Computed values

DFT-HSE06 predicts that Ga2AlP2As [Imm2, no. 44] (remark: doubtful) has an electron effective mass m* of 0.35 m_0.

DFT-r2SCAN gives Cd3AsClI2 [Pm, no. 6] an electron effective mass m* of 0.18 m_0.

DFT-PBEsol predicts that Rb2TeO4 [I4/mmm, no. 139] has an electron effective mass m* of 0.67 m_0.

DFT-PBEsol gives Cs3WO3F3 [R3, no. 146] (remark: doubtful) an electron effective mass m* of 3.04 m_0.

PBEsol+D3(BJ) gives Li5PO [P4/mmm, no. 123] an electron effective mass m* of 0.47 m_0.

DFT-r2SCAN predicts that Cs2Na2HgSb2 [R-3m, no. 166] has an electron effective mass m* of 0.29 m_0.

optB88-vdW gives ScLiO2 [P63/mmc] an electron effective mass m* of 0.57 m_0.

TASK predicts that CsBeAs [C2/m, no. 12] has an electron effective mass m* of 0.72 m_0.